Computed values

Formula; Symmetry; Functional; Hill shear modulus [GPa]; Polycrystalline Young's modulus (Hill) [GPa]; Elastic stiffness constant C11 [GPa]; Elastic stiffness constant C12 [GPa]; Elastic stiffness constant C44 [GPa]; Poisson's ratio ν_H in the Hill approximation
La2TiVO6; Fm-3m; PET-OMat-S (machine-learned potential); 61.59; 165.6; 318.5; 106.3; 42.10; 0.344
BaHfAl4; F-43m, cubic; MACE-MPA-0 (machine-learned potential); 36.41; 94.05; 122.8; 51.44; 36.90; 0.292